| Crystal | Symmetry | Case | Theory | Remark | Highest zone-center phonon frequency [cm⁻¹] |
|---|---|---|---|---|---|
| CaGa₂P₂ | No. 194 | at a pressure of 1 GPa | DFT-LDA | without LO-TO splitting | 334 |